Simulation summary

1. SnO (space group #31), +2% (001) biaxial strain, out-of-plane dimension fixed: mBEEF calculated smallest direct gap 2.663 eV; vs measured: unstrained SnO (P4/nmm): smallest direct gap 2.27 eV
2. SnSi11 (space group #115): TASK calculated smallest direct gap 0.710 eV
3. Cu2CdGeS2Se2 (space group #42): CAM-B3LYP calculated smallest direct gap 3.870 eV, shear modulus (Hill average) 30.13 GPa, Young's modulus (Hill average) 78.26 GPa, Poisson's ratio (Hill average) 0.299, longitudinal speed of sound in a polycrystal 4.561 km/s, transverse speed of sound in a polycrystal 2.444 km/s
4. Sr2CN2BrI (space group #8), at the lattice parameters of Ba2CN2BrI: optB86b-vdW calculated smallest direct gap 3.823 eV
5. Sr2In2O5 (space group #12): M06-SX calculated smallest direct gap 3.773 eV
6. SbF3 (space group #40), under 1.5 GPa: evGW0@r2SCAN calculated smallest direct gap 7.811 eV
7. KGeP (space group #156): QSGW calculated smallest direct gap 1.913 eV
8. H (space group I4/mmm), at 2 GPa: HISS calculated smallest direct gap 11.33 eV; vs measured: H2 (solid, P63/mmc) at ambient pressure: optical gap 11.1 eV (solid hydrogen, absorption edge, approximate)
9. BaPbCl4 (space group P4/mmm): DD-RSH-CAM+SOC calculated smallest direct gap 5.674 eV
10. BSiSbN4 (space group #146): DD-RSH-CAM calculated smallest direct gap 5.293 eV
11. Bi2O2Se (space group #139), +3% (100) biaxial strain: WC calculated smallest direct gap 1.032 eV
12. BeS (space group #136), uniaxial [001] strain of -0.5%: HSE06 hybrid DFT calculated smallest direct gap 5.019 eV
13. ZnInNO (space group #26): HSE06 hybrid DFT calculated smallest direct gap 1.122 eV
14. Hg2Cd3S4Se (space group R3m), on the lattice of Hg2Zn3S4Se: TPSSh calculated smallest direct gap 0.758 eV
15. InGaAsSb (space group Pmm2), -4.5% uniaxial strain along [100]: CAM-B3LYP (remark: doubtful: the step to a band edge, which was taken from another method's bands, may not hold here) calculated smallest direct gap 2.538 eV
16. MgYScHfO6 (space group R3), -3.6% biaxial strain in the (0001) plane: HSE06 hybrid DFT calculated smallest direct gap 6.421 eV